First-principles data

- Ca2Ir2Ga in C2/c, no. 15: r2SCAN plasma frequency 2.67 eV, Fermi velocity v_F (rms) 3.37 ×10⁵ m/s, ρ_0 × λ 25.6 ×10⁻¹⁶ Ω m², smallest intraband plasma frequency 2.36 eV, ω_p,max 3.04 eV, resistivity scaling figure of merit ρλ for the best axis 22.1 ×10⁻¹⁶ Ω m²
- LaYIr2Ga4 in Amm2, no. 38: r2SCAN plasma frequency 3.65 eV, Fermi velocity v_F (rms) 3.90 ×10⁵ m/s, ρ_0 × λ 16.3 ×10⁻¹⁶ Ω m², smallest intraband plasma frequency 3.19 eV, ω_p,max 4.19 eV, resistivity scaling figure of merit ρλ for the best axis 13.4 ×10⁻¹⁶ Ω m²
- MgPt7 in Fm-3m: r2SCAN plasma frequency 6.84 eV, Fermi velocity v_F (rms) 4.74 ×10⁵ m/s, ρ_0 × λ 5.63 ×10⁻¹⁶ Ω m²
- La5Fe2B6 in R-3m, no. 166: r2SCAN plasma frequency 1.30 eV, Fermi velocity v_F (rms) 1.62 ×10⁵ m/s, ρ_0 × λ 50.0 ×10⁻¹⁶ Ω m², smallest intraband plasma frequency 1.27 eV, ω_p,max 1.34 eV, resistivity scaling figure of merit ρλ for the best axis 45.5 ×10⁻¹⁶ Ω m²
- LaRh2PdB in P4/mmm, no. 123: r2SCAN plasma frequency 2.80 eV, Fermi velocity v_F (rms) 6.21 ×10⁵ m/s, ρ_0 × λ 43.3 ×10⁻¹⁶ Ω m², smallest intraband plasma frequency 2.35 eV, ω_p,max 2.99 eV, resistivity scaling figure of merit ρλ for the best axis 38.1 ×10⁻¹⁶ Ω m²
- Ba4GaNb3O12 in Im-3m, no. 229: r2SCAN plasma frequency 1.91 eV, Fermi velocity v_F (rms) 2.71 ×10⁵ m/s, ρ_0 × λ 39.5 ×10⁻¹⁶ Ω m², degree of transport spin polarisation 98 %
- VCoSi in P21/m, no. 11: r2SCAN plasma frequency 1.18 eV, Fermi velocity v_F (rms) 1.24 ×10⁵ m/s, ρ_0 × λ 47.5 ×10⁻¹⁶ Ω m², smallest intraband plasma frequency 0.68 eV, ω_p,max 1.69 eV, resistivity scaling figure of merit ρλ for the best axis 25.1 ×10⁻¹⁶ Ω m²
- Y2CoIrGa in Imm2, no. 44: r2SCAN plasma frequency 3.36 eV, Fermi velocity v_F (rms) 3.93 ×10⁵ m/s, ρ_0 × λ 19.3 ×10⁻¹⁶ Ω m², smallest intraband plasma frequency 2.50 eV, ω_p,max 4.33 eV, resistivity scaling figure of merit ρλ for the best axis 13.6 ×10⁻¹⁶ Ω m²
- SrNbP in P4/nmm, no. 129: r2SCAN+rVV10 plasma frequency 2.31 eV, Fermi velocity v_F (rms) 4.84 ×10⁵ m/s, ρ_0 × λ 49.3 ×10⁻¹⁶ Ω m², smallest intraband plasma frequency 0.92 eV, ω_p,max 2.75 eV, resistivity scaling figure of merit ρλ for the best axis 35.4 ×10⁻¹⁶ Ω m²
- YRuZn2 in Pnma, no. 62: r2SCAN plasma frequency 2.90 eV, Fermi velocity v_F (rms) 3.29 ×10⁵ m/s, ρ_0 × λ 20.3 ×10⁻¹⁶ Ω m², smallest intraband plasma frequency 2.17 eV, ω_p,max 3.58 eV, resistivity scaling figure of merit ρλ for the best axis 13.2 ×10⁻¹⁶ Ω m²
- Zr5Ga2Bi in I4/mcm: r2SCAN plasma frequency 2.51 eV, Fermi velocity v_F (rms) 2.43 ×10⁵ m/s, ρ_0 × λ 20.0 ×10⁻¹⁶ Ω m², smallest intraband plasma frequency 2.25 eV, ω_p,max 2.63 eV, resistivity scaling figure of merit ρλ for the best axis 18.7 ×10⁻¹⁶ Ω m²
- La2PdAuZn4 in Amm2: r2SCAN plasma frequency 3.73 eV, Fermi velocity v_F (rms) 4.62 ×10⁵ m/s, ρ_0 × λ 17.4 ×10⁻¹⁶ Ω m², smallest intraband plasma frequency 3.11 eV, ω_p,max 4.23 eV, resistivity scaling figure of merit ρλ for the best axis 14.5 ×10⁻¹⁶ Ω m²